Computed values

At the r2SCAN with HSE06's shift level, amorphous Ge32Sb27Te41 (remark: a learned potential made the glass) shows a n(1550 nm) of 5.070.
According to r2SCAN with HSE06's shift, glassy Ge₂₁Te₇₉ (remark: a learned potential made the glass) has a n(1550 nm) of 4.275.
According to r2SCAN with HSE06's shift, glassy Ge₁₉Se₃₇Te₄₄ (remark: a learned potential made the glass) has a n(1550 nm) of 3.245.
According to r2SCAN with HSE06's shift, amorphous As31Te50Se19 (remark: a learned potential made the glass) has a n(1550 nm) of 4.123.
At the r2SCAN with HSE06's shift level, amorphous Sb46Se33Te21 (remark: a learned potential made the glass) shows a n(1550 nm) of 4.356.
At the r2SCAN with HSE06's shift level, glassy Ag₁₀Ge₂₁Se₃₇Si₃₂ (remark: a learned potential made the glass) shows a n(1550 nm) of 3.905.
According to r2SCAN with HSE06's shift, glassy As₄₁Ge₂₂S₃₇ (remark: a learned potential made the glass) has a n(1550 nm) of 2.946.
At the r2SCAN with HSE06's shift level, amorphous Si19Sb15Te66 (remark: a learned potential made the glass) shows a n(1550 nm) of 3.670.
According to r2SCAN with HSE06's shift, amorphous Ge8Se92 (remark: a learned potential made the glass) has a n(1550 nm) of 2.575.
According to r2SCAN with HSE06's shift, glassy Ge₃₈Se₃₃Te₂₉ (remark: a learned potential made the glass) has a n(1550 nm) of 3.404.
At the r2SCAN with HSE06's shift level, amorphous Ge27Si5Se47Te21 (remark: a learned potential made the glass) shows a n(1550 nm) of 2.770.
According to r2SCAN with HSE06's shift, glassy Ge₃₄Si₃₅Te₃₁ (remark: a learned potential made the glass) has a n(1550 nm) of 4.263.
According to r2SCAN with HSE06's shift, glassy As₃₀Ge₂₇Se₄₃ (remark: a learned potential made the glass) has a n(1550 nm) of 3.074.
According to r2SCAN with HSE06's shift, glassy As₁₈Ge₁₀S₄₁Sb₃₁ (remark: a learned potential made the glass) has a n(1550 nm) of 3.454.
At the r2SCAN with HSE06's shift level, glassy Ge₂₇Sb₄₁Se₃₂ (remark: a learned potential made the glass) shows a n(1550 nm) of 4.695.
According to r2SCAN with HSE06's shift, glassy In₈S₃₁Se₆₁ (remark: a learned potential made the glass) has a n(1550 nm) of 2.542.